When cubic PbTiO3 in Pm-3m (started as Pmmm) is calculated with PBE+U, the Hill shear modulus is 91.74 GPa, the Young's modulus (Voigt–Reuss–Hill average) is 233.8 GPa, the total energy with respect to the P4mm structure is 30.86 meV/atom, the ν (Hill average) is 0.274 and the longitudinal wave speed c$_L$ in a polycrystal is 6.063 km/s. In experiments on PbTiO3 (P4mm), the Young's modulus is 81 GPa (298 K). In experiments on PbTiO3 (tetragonal perovskite, P4mm), the Poisson's ratio is 0.2.